DFT results

compound  system  functional  remark  bottleneck energy of the easiest permeation path through the glass, relative to the permeant in vacuum [eV]  migration barrier from the lowest-energy site to the highest saddle point on the most favorable path through the glass [eV]
Ga2O3 (amorphous)  one Kr atom, at one cell's bottleneck, in a ring of 6 Ga and 6 O atoms, centred 1.96 Å from the nearest atom of the undisturbed glass, closest contact Kr to O 2.52 Å  r2SCAN on r2SCAN+rVV10 geometries  not checked against measurements; a learned potential made the glass; bonds of the glass change; the barrier is only a lower bound for its path; a lower path may be missing  5.10  3.50
Nb2O5 (amorphous)  one H2O molecule, at one cell's bottleneck, in a ring of 8 Nb and 8 O atoms, centred 2.13 Å from the nearest atom of the undisturbed glass, closest contact H to O 1.68 Å  rev-vdW-DF2 on r2SCAN+rVV10 geometries  not checked against measurements; a learned potential made the glass; for the intact gas, which may also react with the glass; the energy may include a settling of the glass; a lower path may be missing  0.21  1.51